Simulation summary

crystal	symmetry	system	functional	remark	result
amorphous 4:1:1 indium-gallium-zinc oxide	-	O atom (bonded to 1 In, 1 Ga and 1 Zn at 1.85 to 2.17 Å), quenched structure 6, no defects	HSE06 on r2SCAN geometries	such values missed their lab check; a learned potential made the glass	oxygen-17 quadrupolar coupling C_Q 2.75 MHz
amorphous InGaZnO4 (a-InGaZnO4)	-	Zn atom (with a share of the trapped electrons; neighbours O at 1.92, 1.99 and 2.04 Å; nearest metal Zn at 2.47 Å; 1.81 Å from the defect) at an O vacancy with one H 2.7 Å away (charge -1; as H on metal; the missing O was bonded to 1 In and 2 Zn; the metals nearest to the vacant site are Zn at 1.2 Å, Zn at 1.8 Å, In at 2.3 Å, Ga at 2.9 Å and Ga at 2.9 Å)	DFT-r2SCAN	not checked against measurements; a learned potential made the glass; metals trap two of the electrons, and in HSE06 such forms are almost never as stable as charge +1; without the cell's charged background, about 0.2 eV higher per unit of positive charge; with the core hole its sign may differ	Zn 1s XPS binding energy shift (initial-state approximation) referenced to the mean of all Zn sites in the defect-free film 0.33 eV; initial-state contribution to the Zn 1s binding energy shift, referenced to the same atom with no defect present 0.74 eV
intergranular diffusion of Mn along the Σ5 (310)[001] symmetrical tilt boundary in fcc Cu	-	-	DFT-PBEsol	the same calculation in r2SCAN missed its lab check	solute segregation energy from the preferred site in bulk copper (negative for binding) -0.39 eV
non-crystalline Zr2Al2O7	-	reaction Al-O + H2 → Al-H + H-O of one molecule with one Al-O bond, mean of representative bonds, n = 3	r2SCAN+rVV10	barely checked against measurements; a learned potential made the glass; probably about 0.2 eV too low, to judge by coupled cluster on molecules; the search is unsure in glasses with a metal; many such bonds gave no path; at some sites the attacked bond doesn't fully break; at some sites a higher saddle may lie on the way	transition state energy ETS (referenced to the free gas and pristine glass) 2.10 eV
alpha-quartz SiO2	P3221	C on O's site next to F on O's site, net spin 0 μB at charge +1 and 1 μB at charge 0	DD-r2SCAN	such barriers missed their lab check, and real ones can be far lower	hole capture barrier Eb (classical, CCD, initial charge state q = 0) 0.73 eV; ΔEb for h⁺ capture (Marcus), initial charge state 0 0.51 eV
fluorinated wurtzite ZnO(10-10), with 11.9 F per nm²	-	ligand transfer F* + B(OCH3)3 → OCH3* + BF(OCH3)2, which hands OCH3 to a top Zn atom (originally bonded to 4 F and 1 O), 1.34 nm² cell	r2SCAN+rVV10	the surface is metastable, as it has a lower form	O-Zn distance of the newly formed bond in the product 1.94 Å
the reaction Ru(Me-amd)2(CO)2* → Ru(Me-amd)2(CO)* + CO* on Ru(0001) precovered with 4.4 C2H5 per nm²	-	1.59 nm² cell, Me-amd: N,N'-dimethylacetamidinate	harmonic transition-state theory on r2SCAN+rVV10//rev-vdW-DF2	the same calculation in rev-vdW-DF2 missed its lab check on clean surfaces' barriers; the barrier may be too high, as the path starts above the reactants' lowest state; the layer rearranges into a higher form than its reference, and a lower one may exist; the search may have missed a lower arrangement of the layer; may be too fast, as any rise to the separated fragments isn't counted	log10 of the reactive uptake coefficient at 300 °C, excluding site blocking by the layer 0.0
silicon (100)-(2×1) with a single hydrogen on each dimer atom	-	etch step (*Si)SiBr3 + Br(g) → *Si• + SiBr4(g) (Br• breaking the last Si-Si back bond; once the site has reacted with 2 HBr), A = 1.18 nm² per surface cell	HSE06-D3(BJ)//r2SCAN+rVV10	not checked against measurements; without the halogen atom's spin-orbit coupling	E_ads of the reactant prior to reaction (more negative = stronger binding) -0.40 eV; reaction energy at infinite separation of both reactants and products -1.22 eV
ordered Hf0.5Zr0.5O2	Pc	complex formed by C substituting for O and La substituting for Zr, polar orthorhombic phase, Hf and Zr in alternate (001) planes, charge 0, spin 1/2, on the O site with 1 Hf and 2 Zr at a mean 2.11 Å, about C1 symmetry, nucleus: O with 2 Zr at 2.00 to 2.20 Å and 1 Hf at 2.10 Å, 2.85 Å from the atom with the most spin	DFT-HSE06	-	net p-electron spin within the atom's projector augmented-wave sphere 0.015 electrons
bare Pt(111)	-	N atom (in C6H18N3Ti; bonded to 2 C and Ti) of the adsorbed product of the step Ti(NMe2)4 → Ti(NMe2)3* + NMe2*, coverage 0.94 per nm²	PBEsol ΔSCF on r2SCAN+rVV10 geometries	its lab check passed, but had no case like this; the program warned about the relaxation's electronic state; the product may have lower forms	EB(N 1s) (EF = 0, calibrated to one experimental line) 397.89 eV
monoclinic ZrO2	-	complex formed by Mg substituting for Zr and Ta substituting for Zr, charge 0, spin 1/2, about C1 symmetry, nucleus: Zr with 7 O at 2.03 to 2.27 Å, 2.2 Å from the atom with the most spin	r2SCAN on HSE06 geometries	this charge is never the stable one	quadrupole interaction constant eQV_zz/h for zirconium-91 15.7 MHz; spin density integrated over the atom's Voronoi cell -0.014 electrons
(100)-cut slab of B1-GaN (Fm-3m) with 8 cationic layers and vacuum on both sides	-	(2×2) surface cell of 36 Å², 2 HF adsorbed per side	r2SCAN+rVV10	not checked against measurements; the film left that phase as it relaxed, and what it became depends on the search	percentage change from bulk in the separation of cation layers 1 and 2 (labelled from the surface inwards, mean of upper and lower faces) 30.0 %; percentage change from bulk in the separation of cation layers 2 and 3 (labelled from the surface inwards, mean of upper and lower faces) 28.5 %; percentage change from bulk in the separation of cation layers 3 and 4 (labelled from the surface inwards, mean of upper and lower faces) 28.2 %; percentage change from bulk in the separation of cation layers 4 and 5 (labelled from the surface inwards, mean of upper and lower faces) 28.2 %
unpassivated Rh(111) surface	-	reaction Me* → CH2* + H* (ligand's decomposition on a metal; following CH4 → Me* + H), lateral cell area of 0.99 nm²	transition-state theory on rev-vdW-DF2//r2SCAN+rVV10	its electronic state is in doubt; r2SCAN+rVV10's magnetism here may be an artefact	lg(k/s⁻¹), path start → TS, at 100 °C 8.7; lg(k/s⁻¹), path start → TS, at 200 °C 9.6; lg(k/s⁻¹), path start → TS, at 300 °C 10.2; lg(k/s⁻¹), path start → TS, at 400 °C 10.6
freestanding ZrO2 membrane with (111) faces and 6 cation layers, derived from the polar oIII polymorph (Pca2_1)	-	P along c, 1 × (+OH⁻ positive face, +H⁺ negative face), 2 Al-for-Zr substitution and 1 V_O per 46 Å² surface cell, dopants in the first cation layer at the P-tail face	r2SCAN+rVV10	not checked against measurements; includes a lasting rearrangement of the host	mean bond-vector displacement upon doping in cation plane 1, counted from the positive polarization face 0.01 Å; mean bond-vector displacement upon doping in cation plane 2, counted from the positive polarization face 0.01 Å; mean bond-vector displacement upon doping in cation plane 3, counted from the positive polarization face 0.01 Å; mean bond-vector displacement upon doping in cation plane 4, counted from the positive polarization face 0.04 Å; mean bond-vector displacement upon doping in cation plane 5, counted from the positive polarization face 0.13 Å; mean bond-vector displacement upon doping in cation plane 6, counted from the positive polarization face 0.73 Å
HfOsP	P-62m	-	TASK	not checked against measurements; the lattice has imaginary phonons at 295 K in one or more functionals	ballistic-limit conductance per cross-sectional area, current crossing the (0001) plane 0.684 ×10¹⁵ S/m²; ballistic-limit conductance per cross-sectional area, current crossing the (10-10) plane 0.295 ×10¹⁵ S/m²; ballistic-limit conductance per cross-sectional area, current crossing the (11-20) plane 0.294 ×10¹⁵ S/m²; ballistic-limit conductance per cross-sectional area, current crossing the (10-11) plane 0.597 ×10¹⁵ S/m²; orientation-averaged ballistic conductance per unit area 0.460 ×10¹⁵ S/m²
magnesium-doped Hf0.75Zr0.25O2, monoclinic P21/c polymorph, 3.12% cation-site substitution, 1.56% of O sites vacant as compensation	-	stress-free, Hf23Zr8MgO63 SQS supercell, one configuration	DFT-PBEsol	not checked against measurements	calculated band gap Eg (counting any defect levels) 3.63 eV
Co	P6_3/mmc	self-supporting film (orientation (0001), thickness 0.79 nm), 4-atomic-layer slab, ordered H adsorption on the top side at a coverage of 9.6 × 10¹⁴ atoms/cm², conduction along [11-20] at 300 K	RPBE on rescaled PBEsol geometries	not checked against measurements	ballistic conductance per unit width 9.99 G₀/nm; area-normalized ballistic conductance 0.954 ×10¹⁵ S/m²; area-normalized ballistic conductance relative to bulk 0.895; fraction of bulk conductivity at the same constant scattering time 0.755; percentage of ballistic conductance carried by majority-spin electrons 46 %
zinc-blende GaP	F-43m	Ta on Ga's site, charge 0, spin 1, about Td symmetry, nucleus: Ga with 4 P at 2.35 to 2.37 Å, 3.89 Å from the atom with the most spin, mean of 12 alike	DFT-HSE06	-	spin density integrated over the atom's Voronoi cell 0.023 electrons; s contribution to the site's PAW-sphere spin magnetisation 0.011 electrons; net p-electron spin within the atom's projector augmented-wave sphere 0.013 electrons
gas-phase dissociation Mo(CO)4(py)⁻ → Mo(CO)3(py)⁻ + CO	-	py: pyridine	ωB97M-V//ωB97X-D3(BJ)	not checked against measurements	dissociation energy at 0 K 1.09 eV
amorphous 3:1:1 indium-gallium-zinc oxide	-	O atom (bonded to 1 In and 2 Ga at 1.85 to 2.04 Å), quenched structure 6, no defects	HSE06 on r2SCAN geometries	such values missed their lab check; a learned potential made the glass	oxygen-17 quadrupolar coupling C_Q 5.17 MHz
adsorbed Sb monomer on clean TaN(100) (cubic, distorted)	-	-	rev-vdW-DF2	not checked against measurements; a soft, vacancy-free slab, unlike the real crystal	adatom binding energy relative to the free atom (negative = bound) -3.105 eV
diamond-cubic Ge	Fd-3m	Te on Ge's site, neutral, 1e20 defects/cm³	HSE06 (partly with r2SCAN force constants) + T-matrix and Boltzmann transport	the same calculation in r2SCAN missed its lab check; from a small supercell, whose images affect the defect strongly; the force constants are rough	defect contribution to the mean phonon scattering rate at 0.5 THz 0.082 ns⁻¹; defect contribution to the mean phonon scattering rate at 1 THz 1.5 ns⁻¹; defect contribution to the mean phonon scattering rate at 1.5 THz 13 ns⁻¹; defect contribution to the mean phonon scattering rate at 2 THz 83 ns⁻¹; defect contribution to the mean phonon scattering rate at 3 THz 40 ns⁻¹; defect contribution to the mean phonon scattering rate at 4 THz 26 ns⁻¹
(2×1)-reconstructed Si0.5Ge0.5(100) surface with each dimer atom terminated by one hydrogen atom	-	etch step (*Ge)(*Si)(*SiH)GeH + F2(g) → (*Si)(*SiH)GeHF + *GeF (F2 breaking the Ge-Ge back bond), reacting Ge with initial Ge–H 1.54 Å, Ge–Si 2.40 and 2.46 Å and Ge–Ge 2.44 Å, 2.44 Å bond cleaved, 1.22 nm² supercell	HSE06-D3(BJ)//r2SCAN+rVV10	not checked against measurements; one random arrangement of the alloy	ΔE_rxn from isolated reactants to product -5.18 eV
TiAl3	I4/mmm	V_Ti–S complex, S coordinated by 3 Ti and 9 Al, one Al displaced from its lattice site onto the Ti sublattice	DFT-r2SCAN	not checked against measurements	interstitial S–vacancy binding energy without zero-point correction (positive = attractive) 2.60 eV; interstitial S–vacancy binding energy including zero-point energy (positive = attractive) 2.63 eV